Computed values

Q: What does r2SCAN meta-GGA give for a neutral O vacancy (next to 3 Al and 1 Zn) in Zn2InAl3O8 (space group R-3m) (28-atom cell, from the pure elements)?
A: The defect formation energy is 6.43 eV.

Q: What does r2SCAN meta-GGA give for a neutral antimony-on-gold antisite defect in Au₂Ga₂Sb (space group P6₃/mmc) (periodic cell with 30 atoms)?
A: The average outward relaxation of the first-neighbor shell around the defect is 0.177 Å and the maximum host-atom displacement is 0.404 Å.

Q: What does DFT-LDA give for Se substituting for As (site 5 of 5) in GaAl5As5Sb (space group Pm) (1 in 20) (remark: doubtful: it includes the strain energy of another functional's geometry)?
A: The substitutional energy is 0.43 eV.

Task: estimate the DFT (PBEsol) result for Mg₆O₇Zn (space group I4/mmm).
Answer: E_form -2.62 eV atom⁻¹

Task: estimate the SOGGA result for a (101̄0)-oriented surface of Ga₃PdSc₂ (space group P6₃/mmc) (d_slab = 9.1 Å) (remark: doubtful: it includes the strain energy of another functional's geometry).
Answer: surface energy 1.43 J m⁻²

Task: estimate the DFT (PBEsol) result for a (112̄0)-oriented surface of CMgN₂ (space group P6₃/mmc) (d_slab = 8.1 Å).
Answer: electron affinity (EA) 2.05 eV

Task: estimate the HSE06 hybrid DFT result for CSi₂Sn (space group P2/m).
Answer: density of states N(E) averaged over approximately EF ± 0.4 eV 0.033 states/eV per atom

Task: estimate the BLYP result for Pd2Cu7Sn3 (space group Imm2) (remark: doubtful: it includes the strain energy of another functional's geometry).
Answer: E_form 0.12 eV atom⁻¹

Task: estimate the DFT (PBEsol) result for NO₃Sc₃ (space group P2₁/m).
Answer: cell volume per atom 11.3 Å^3/atom

Q: What does HSE06 hybrid DFT give for a (010)-oriented surface of Al₈GeIr₂ (space group C2/m) (d_slab = 21.4 Å)?
A: The work function φ is 4.34 eV.

When undoped BiIO4 (Pca21) is measured, the optical gap is 3.2 eV (powder, indirect, hydrothermal 24 h, 30 nm crystallites, diffuse reflectance Tauc plot).
Q: What does OFR2 give for oxygen-site hydrogen (site 2 of 4) in BiIO₄ (space group Pca2₁) (on 1 of 16 sublattice sites)?
A: The computed largest eigenvalue gap in the neighborhood of the Fermi level is 0.739 eV and the computed energy gap between occupied and unoccupied states is 0.000 eV.

Task: estimate the HSE06 hybrid DFT result for As substituting for Ge (next to 3 Ge, 5 Mo and 2 Si) in Mo3Ge4Si2 (space group C2/m) (1 in 12).
Answer: density of states N(E) averaged over approximately EF ± 0.4 eV 0.143 states/eV per atom

Task: estimate the SevenNet-l3i5 (machine-learned potential) result for Ag₅Ga₄Zn₂ (space group C2/m).
Answer: lowest ω_opt(Γ) (< 0 if imaginary) 20.70 cm⁻¹

Task: estimate the HSE06 hybrid DFT result for BaSe₃Sr₃Te (space group Immm).
Answer: bulk modulus B 39 GPa

Task: estimate the r2SCAN+SOC result for gallium-site silicon in Co₃GaHf₃ (space group Cmcm) (on 1 of 6 sublattice sites) (remark: doubtful: it includes the strain energy of another functional's geometry).
Answer: substitutional energy -0.49 eV

Task: estimate the r2SCAN meta-GGA result for the neutral magnesium vacancy in Cu₄MgTi (space group F4̄3m) (periodic cell with 24 atoms).
Answer: density of states N(E) averaged over approximately EF ± 0.4 eV 0.667 states/eV per atom